We ran HSEsol on an atomically thin sheet of Bi3Sb2AsSe3Te6 (remark: doubtful) and found that its electron affinity is 4.9 eV.
When the wurtzite MgTe (10-10) surface (space group P6_3mc, No. 186) (thickness t = 16.0 Å) is calculated with DFT-PBE, the electron affinity is 3.4 eV.
We ran optB86b-vdW on an atomically thin sheet of GeBi2Te4 (space group R-3m, No. 166) (layer number N = 1) and found that its electron affinity is 4.3 eV.
We ran DFT-HSE06 on the (100) surface of LiP5 (space group Pna21) (5.3 Å film) and found that its electron affinity is 3.6 eV.
We ran r2SCAN+rVV10 on a (010) slab of V2O5 (about 12 Å thick, with selenium in place of the outermost oxygen) and found that its electron affinity is 5.5 eV.
We ran HSE06@PBE on the hexagonal ZnTe (11-20) surface (space group P6_3mc, No. 186) (thickness t = 8.7 Å) and found that its electron affinity is 3.1 eV. When ZnTe (cubic, F-43m) is measured, the electron affinity is 3.5 eV.
When the (11-20) surface of Si2GeSn (space group R3m) (4.1 Å film, hydrogen-capped) is calculated with DFT-PBEsol, the electron affinity is 3.0 eV.
We ran HSE06@PBE on the HfSr2SiO6 (110) surface (space group Fm-3m, No. 225) (thickness t = 10.9 Å) and found that its electron affinity is 3.4 eV.
When an atomically thin sheet of berndtite (SnS2) (space group P-3m1, No. 164) (layer number N = 1) is calculated with revPBE+D3(BJ), the electron affinity is 5.4 eV. Measurements on SnS2 (P-3m1) find an electron affinity of 4.16 eV (single crystal, 300 K, slight surface contamination, possible band bending, XPS and IPES).
When an atomically thin sheet of SiH (space group P-3m1, No. 164) (layer number N = 1) is calculated with DFT-r2SCAN, the electron affinity is 2.8 eV.
We ran DFT-PBE on an atomically thin sheet of Ge2PBr and found that its electron affinity is 3.9 eV.
We ran DFT-PBE on the β-Si3N4 (0001) surface (thickness t = 5.9 Å) and found that its electron affinity is 3.9 eV. In experiments on Si3N4 (amorphous), the electron affinity is 2.1 eV.
When an atomically thin sheet of MoWSe4 (space group Pmma, No. 51) (layer number N = 1) is calculated with optB88-vdW, the electron affinity is 3.9 eV.
We ran DFT (LDA) on an atomically thin sheet of Sb2SeTe2 (space group R3m, No. 160) (2L) (remark: doubtful) and found that its electron affinity is 5.1 eV.
We ran DFT-r2SCAN on the (110) surface of zinc-blende SiGe (space group F-43m) (9.8 Å film, hydrogen-capped) and found that its electron affinity is 3.4 eV.
We ran PBE+D3 on an atomically thin sheet of CaMgCl4 (space group P2/m, No. 10) (2L) and found that its electron affinity is 2.9 eV.
When the (11-20) surface of wurtzite BP (space group P63mc) (6.3 Å film) is calculated with RPBE, the electron affinity is 4.2 eV.
We ran DFT-PBE on the SiO2 (100) surface (space group P2_1, No. 4) (thickness t = 13.1 Å) and found that its electron affinity is 5.0 eV. Measurements on SiO2 (phase not stated) find an electron affinity of 0.9 eV.
When an atomically thin sheet of B4N3P (space group R-3m, No. 166) (3L) is calculated with HSE06@PBE (remark: doubtful), the electron affinity is 2.7 eV.
We ran HSEsol on an atomically thin sheet of Zr4Se4TeS3 (remark: doubtful) and found that its electron affinity is 5.1 eV.
We ran PBE+D3 on the GaInO3 (0001) surface (space group R-3, No. 148) (thickness t = 9.3 Å) and found that its electron affinity is 4.1 eV.
We ran DFT-HSE06 on the (11-20) surface of Mg2ZnO3 (space group P-3m1) (6.0 Å film) and found that its electron affinity is 2.8 eV.
When an atomically thin sheet of γ-GaSe (2L) is calculated with vdW-DF-cx, the electron affinity is 3.7 eV. In experiments on GaSe (phase not stated), the electron affinity is 3.35 eV.
We ran DFT-PBE on the rutile MgF2 (100) surface (space group P4_2/mnm, No. 136) (thickness t = 7.0 Å) and found that its electron affinity is 3.1 eV.
We ran DFT-r2SCAN on a (11-20) slab of MgSe (roughly 8 angstroms thick) and found that its electron affinity is 3.1 eV.
When the Ag2BrI (100) surface (space group C2/m, No. 12) (thickness t = 19.2 Å) is calculated with revPBE (remark: doubtful: the cells may differ in a second way, such as a distortion that only some of them made, so their differences needn't come from the stated change), the electron affinity is 3.8 eV.
We ran DFT-PBE on the Rh2O3(II)-type In2O3 (100) surface (thickness t = 8.0 Å) and found that its electron affinity is 4.7 eV. Measurements on In2O3 (Ia-3) find an electron affinity of 4.5 eV.
When the Mg3SSe2 (11-20) surface (space group P3m1, No. 156) (thickness t = 8.3 Å) is calculated with DFT (LDA), the electron affinity is 3.7 eV.
When the AlGaInAs3 (100) surface (space group Imm2, No. 44) (thickness t = 8.2 Å) is calculated with DFT (LDA), the electron affinity is 4.1 eV.
When a sheet of In3Se2S (space group Cm) (2 layers) is calculated with vdW-DF-cx (remark: doubtful), the electron affinity is 4.7 eV.
When the AlInN2 (11-20) surface (space group R3m, No. 160) (thickness t = 5.0 Å) is calculated with HSE06@PBE, the electron affinity is 4.2 eV.
When the ZnMg4O5 (001) surface (space group Immm, No. 71) (thickness t = 22.1 Å) is calculated with PBEsol+D3(BJ), the electron affinity is 2.4 eV.